Rb2MgZnAu2Te4 (C222) by OFR2 → mean electron mass 0.27 electron masses
indium aluminum sulfide (InAlS2) (C2) by HSEsol → mean electron mass 0.38 electron masses
indium gallium sulfide (InGaS3) (Cc) by DFT (LDA) → mean electron mass 0.19 electron masses
N2SI2 (P21/c), sheet, thickness 1 layer by r2SCAN+D3(BJ) → mean electron mass 1.31 electron masses
hafnium molybdate (P-3m1) by DFT-HSE06 → mean electron mass 0.87 electron masses
WSTe (R3m) by HISS → mean electron mass 0.57 electron masses
Pb5S3Se2 (I4/mmm) by rev-vdW-DF2 (remark: doubtful: the gap is so narrow that the bands may be inverted) → mean electron mass 0.12 electron masses
Li5CuO4 (P-1) by r2SCAN+D3(BJ) (remark: doubtful) → mean electron mass 1.40 electron masses